{"formula": "intergranular H in bcc Mo (Σ19 (116)[1-10] symmetric tilt boundary)", "case": "1.63 solute atoms per nm²", "xc": "RPBE", "remark": "the same calculation in r2SCAN missed its lab check", "segregation energy at the most stable site, relative to the most stable site in bulk Mo (negative = bound) [eV]": -0.90}